Computed values

At the mBEEF level, tetragonal CsRbSe (#131) shows an electron band mass of 0.37 mₑ.

According to DFT (LDA), orthorhombic BaScZn4 (#47) has a cell volume per atom of 19.9 Å^3/atom.

According to vdW-DF3-opt1, CaPtAs2O8 (C2/m) has a cell volume per atom of 12.9 Å^3/atom.

According to DFT (PBEsol), orthorhombic PbSbO2Br (#63) has an average high-frequency dielectric constant of 6.436 and an isotropically averaged refractive index n(λ → ∞) of 2.537.

According to MACE-MPA-0 (machine-learned potential), tetragonal BaCuGe3 (#107) has a cell volume per atom of 22.0 Å^3/atom.

According to PET-MAD-S 1.6 (machine-learned potential), tetragonal K2NaLiTe2 (#115) has a Hill shear modulus of 11.34 GPa, a Young's modulus E in the Hill approximation of 28.60 GPa, a second-order elastic constant C11 of 38.70 GPa, a second-order elastic constant C12 of 7.42 GPa, a second-order elastic constant C13 of 14.47 GPa and a second-order elastic constant C33 of 29.73 GPa.

At the HSE06+D3(BJ) level, monoclinic Sr4Te2Br3Cl (#8) shows a calculated bandgap energy of 3.75 eV.

According to SCAN+rVV10, W3Mo (P4/nmm) (on the lattice of Ta3Mo) (remark: doubtful) has a mean density of states in a window of roughly ±0.2 eV centred on EF of 0.463 states/eV per atom.

According to TM, orthorhombic ReB (#62) has a mean density of states in a window of roughly ±0.2 eV centred on EF of 0.512 states/eV per atom.

At the BEEF-vdW level, rhombohedral Sr2BN2Cl (#166) shows an enthalpy of formation of -1.59 eV per atom.

According to DFT (PBEsol), triclinic Li2Na2ZrS3Se (#1) (remark: doubtful: it relaxed to a cell whose proportions differ from the given one's by over 8%) has a min. optical phonon freq. at Γ (imag. as negative) of 42.20 cm⁻¹, an average high-frequency dielectric constant of 4.014 and an isotropically averaged refractive index n(λ → ∞) of 2.003.

According to MEAM (force field), AuCd-type MoPt (+2.4% shear strain between [010] and [001]) has a min. optical phonon freq. at Γ (imag. as negative) of 78.40 cm⁻¹.